Calculated properties

- MgO (Fm-3m), B on Mg's site next to B on Mg's site, charge -1, C2v symmetry, local vibrational mode: the 2nd highest of 5, shared by the defect's B and B: RPBE at r2SCAN's lattice (remark: its lab check passed, but had no case like this) harmonic wavenumber ν̃ 974 cm^-1